DFT results

Na2ThS3 (space group Immm, orthorhombic) by HSEsol → volume 23.3 Å³/atom
Li2V(PO4)F2 (space group Pc, monoclinic) by r2SCAN+U → formation energy -2.79 eV/atom
AuCrF6 (space group P-1, triclinic) by r2SCAN+U → volume 13.2 Å³/atom
Ni2TiO4 (space group Fd-3m) by r2SCAN+U → volume 10.4 Å³/atom
Ba2SrCl6 (space group Immm, orthorhombic) by r2SCAN → net magnetic moment 0.00 μB/atom
CuMg3NiO5 (space group Cm, monoclinic) by r2SCAN+U → density 4.91 g/cm³, energy above competing phases 62 meV/atom
AgInSeS (space group I212121) by HSE06 → calculated band gap 1.22 eV
LaNiAm2O6 (space group P2/m, monoclinic) by r2SCAN → calculated band gap 0.00 eV
cobalt trifluoride (space group Pbam, orthorhombic) by r2SCAN+U → net magnetic moment 0.00 μB/atom
Bi2NiFeO6 (space group P4mm) by r2SCAN+U → volume 12.2 Å³/atom
CaFeF6 (space group C2/c) by r2SCAN+U → formation energy -2.90 eV/atom
Y3RuAl3Si2 (space group P-62m, hexagonal) by r2SCAN → volume 19.4 Å³/atom
LaMnSi3 (space group I4mm, tetragonal) by r2SCAN → volume 18.0 Å³/atom
BiRhS (space group P2_13, cubic) by r2SCAN+rVV10 → volume 19.4 Å³/atom
MgAgAs-type YAuPb by r2SCAN → width of the middle 80% of the filled Au d states 1.07 eV
hafnium oxide (space group I4/mmm, tetragonal) by HSE06 → calculated band gap 6.11 eV; vs observed: HfO2 (phase not stated): band gap 5.9 eV
hexagonal lanthanum oxide by HSE06 → calculated least direct gap 5.41 eV; vs observed: La2O3 (C-form, Ia-3): optical gap 5.6 eV (film, onset of strong absorption, UV absorption edge)
titanium oxyfluoride (space group P4mm, tetragonal) by r2SCAN+rVV10 → bulk modulus 108 GPa
Li2PtS2 (space group Immm, orthorhombic) by r2SCAN+rVV10 → calculated least direct gap 1.76 eV
Li4AgCrCl8 (space group Cmmm) by r2SCAN+U → volume 19.8 Å³/atom
Cs13Bi3F4 (space group Im-3m) by r2SCAN → formation energy -1.38 eV/atom
Sr2CoMoO6 (space group Fm-3m, cubic) by r2SCAN+U → largest atomic moment 2.61 μB, magnetisation 0.00 T, lead of parallel spins over the best other order -14 meV per magnetic atom
cobalt tellurite (space group R-3, rhombohedral), double counting: following, kelvin: 600 by PBEsol+DMFT at 600 K → magnetic ions' share of the states at the poorer edge of the gap by DMFT, taken as 0 if there is no gap or a wide band sets it 9 %, mean lasting moment of the Co atoms by DMFT 2.8 μB
CrVO3 (space group R3c) by r2SCAN+U → density 5.05 g/cm³, energy above competing phases 4 meV/atom
NaMgBe3F9 (space group R3, rhombohedral) by HSE06 → calculated band gap 9.49 eV
potassium tetrafluoropalladate(II) (space group P4/mmm, tetragonal) by GW (G₀W₀@HSE06) → calculated band gap 6.03 eV
ordered HfSe1.5S1.5 (space group Pm, monoclinic) by HSE06 → calculated least direct gap 1.29 eV
Mg(IO3)2 (space group P21) by r2SCAN → density 4.62 g/cm³, energy above competing phases -116 meV/atom, cohesive energy 3.34 eV/atom
LiMnP (space group P42/mmc) by HSE06+D3 → calculated band gap 1.82 eV
Cs2Pb3F14 (space group C2/m, monoclinic) by r2SCAN → density 5.07 g/cm³, cohesive energy 3.50 eV/atom
P2Te3 (space group Cm) by r2SCAN+D4 → formation energy 0.17 eV/atom
BeCoF5 (space group P4/n) by r2SCAN → density 3.66 g/cm³, energy above competing phases 39 meV/atom, cohesive energy 4.54 eV/atom